monoclinic ZrO2 (space group P21/c), Nb on Zr's site next to interstitial F, charge +1, spin 1/2, about C1 symmetry, nucleus: Nb with 7 O at 1.91 to 2.33 Å, part of the defect, 3.91 Å from the atom with the most spin by HSE06 (remark: transition-metal guests' couplings missed their lab check; a lower, rearranged state exists) -> isotropic hyperfine parameter a(⁹³Nb) 0.85 MHz, axial part (A∥ − A_iso)/2 of the niobium-93 hyperfine tensor 0.33 MHz
α-Al2O3 (space group R-3c), niobium at the aluminum position (NbAl), charge +1, spin 1/2, about C1 symmetry, nucleus: Nb with 6 O at 1.90 to 2.09 Å, part of the defect and with the most spin by HSE06 (remark: transition-metal guests' couplings missed their lab check; much of the isotropic part may be the PAW potential's error; the PAW potential put a test molecule's isotropic part far off; the orbital term is left out, and may be large) -> isotropic hyperfine parameter a(⁹³Nb) -260 MHz